DFT results

According to PBEsol+SOC, C15 Ir2La has a free-carrier plasma frequency of 2.3 eV, a vF,rms of 0.24 ×10⁶ m/s, a N(EF) for both spins of 0.61 per eV per atom, an electron-phonon coupling strength of 0.47, a transport electron-phonon coupling constant of 0.51 and a λtr-weighted median phonon energy of 10 meV.
At the DFT-r2SCAN level, NiNdSi2 in Cmcm shows a free-carrier plasma frequency of 4.7 eV, a vF,rms of 0.59 ×10⁶ m/s, a N(EF) for both spins of 0.41 per eV per atom, an electron-phonon coupling strength of 0.39, a transport electron-phonon coupling constant of 0.40 and a λtr-weighted median phonon energy of 20 meV.
According to DFT-r2SCAN, PbAgHo in P63mc has a free-carrier plasma frequency of 2.0 eV, a vF,rms of 0.54 ×10⁶ m/s, a ħω_ln of 8.7 meV, a λ-weighted rms phonon frequency √⟨ω²⟩ of 10 meV, a λ⟨(ħω)²⟩ of 11 meV² and a median phonon energy weighted by α²F(ω)/ω of 8.6 meV.
According to DFT-r2SCAN, AgPrSb2 in P4/nmm has a free-carrier plasma frequency of 4.6 eV, a vF,rms of 0.92 ×10⁶ m/s, a N(EF) for both spins of 0.25 per eV per atom, an electron-phonon coupling strength of 0.33, a transport electron-phonon coupling constant of 0.53 and a λtr-weighted median phonon energy of 12 meV.
At the DFT-r2SCAN level, Cu2BaAs2 in I4/mmm shows a free-carrier plasma frequency of 4.3 eV, a vF,rms of 0.53 ×10⁶ m/s, a N(EF) for both spins of 0.52 per eV per atom, an electron-phonon coupling strength of 1.19, a transport electron-phonon coupling constant of 0.92 and a λtr-weighted median phonon energy of 6.6 meV.
At the PBEsol+SOC level, Sn2IrCa in Cmcm shows a free-carrier plasma frequency of 3.6 eV, a vF,rms of 0.52 ×10⁶ m/s, a ħω_ln of 13 meV, a λ-weighted rms phonon frequency √⟨ω²⟩ of 15 meV, a λ⟨(ħω)²⟩ of 73 meV² and a median phonon energy weighted by α²F(ω)/ω of 14 meV.
According to DFT-r2SCAN, GaPt2Ca2 in C2/c has a free-carrier plasma frequency of 2.5 eV, a vF,rms of 0.38 ×10⁶ m/s, a ħω_ln of 13 meV, a λ-weighted rms phonon frequency √⟨ω²⟩ of 16 meV, a λ⟨(ħω)²⟩ of 73 meV² and a median phonon energy weighted by α²F(ω)/ω of 13 meV.
At the DFT-r2SCAN level, Ga5CoY in P4/mmm shows a free-carrier plasma frequency of 4.8 eV, a vF,rms of 0.75 ×10⁶ m/s, a ħω_ln of 15 meV, a λ-weighted rms phonon frequency √⟨ω²⟩ of 18 meV, a λ⟨(ħω)²⟩ of 98 meV² and a median phonon energy weighted by α²F(ω)/ω of 16 meV.
At the DFT-r2SCAN level, Bi3Sc4Te in Cmmm shows a Drude plasma frequency in the a direction of 3.2 eV, an ωp (E ∥ b) of 3.2 eV and a plasma frequency ωp along c of 3.2 eV.
At the PBEsol+SOC level, Zn3PtCa4 in Pmm2 shows a free-carrier plasma frequency of 3.8 eV, a vF,rms of 0.42 ×10⁶ m/s, a N(EF) for both spins of 0.74 per eV per atom, an electron-phonon coupling strength of 0.38, a transport electron-phonon coupling constant of 0.39 and a λtr-weighted median phonon energy of 11 meV.
According to DFT-r2SCAN, Au4Al in P213 has a free-carrier plasma frequency of 3.7 eV, a vF,rms of 0.52 ×10⁶ m/s, a N(EF) for both spins of 0.34 per eV per atom, an electron-phonon coupling strength of 0.64, a transport electron-phonon coupling constant of 0.66 and a λtr-weighted median phonon energy of 6.1 meV.
According to DFT-r2SCAN, Sc5AsSe4 in Immm has a free-carrier plasma frequency of 5.2 eV, a vF,rms of 0.62 ×10⁶ m/s, a N(EF) for both spins of 0.54 per eV per atom, an electron-phonon coupling strength of 0.63, a transport electron-phonon coupling constant of 0.88 and a λtr-weighted median phonon energy of 14 meV.
According to DFT-r2SCAN, IrSb in P63/mmc has a free-carrier plasma frequency of 6.7 eV, a vF,rms of 0.87 ×10⁶ m/s, a ħω_ln of 8.0 meV, a λ-weighted rms phonon frequency √⟨ω²⟩ of 11 meV, a λ⟨(ħω)²⟩ of 100 meV² and a median phonon energy weighted by α²F(ω)/ω of 6.9 meV.
According to DFT-r2SCAN, GaZr2Ge3 in Amm2 has a free-carrier plasma frequency of 3.9 eV, a vF,rms of 0.64 ×10⁶ m/s, a ħω_ln of 18 meV, a λ-weighted rms phonon frequency √⟨ω²⟩ of 20 meV, a λ⟨(ħω)²⟩ of 110 meV² and a median phonon energy weighted by α²F(ω)/ω of 20 meV.
At the DFT-r2SCAN level, Cu2TiP2 in P-3m1 shows a free-carrier plasma frequency of 2.5 eV, a vF,rms of 0.44 ×10⁶ m/s, a ħω_ln of 22 meV, a λ-weighted rms phonon frequency √⟨ω²⟩ of 27 meV, a λ⟨(ħω)²⟩ of 99 meV² and a median phonon energy weighted by α²F(ω)/ω of 20 meV.
According to DFT-PBEsol, Co2VSi in Fm-3m has a plasma frequency of the majority-spin carriers of 3.5 eV, a majority-spin density of states at the Fermi level of 0.72 per eV per atom, an electron-phonon coupling strength in the majority-spin channel of 0.88, a spin-resolved λtr for the majority channel of 0.88, an ωp for minority-spin electrons of 1.4 eV and a minority-spin electronic density of states N_↓(EF) of 0.56 per eV per atom.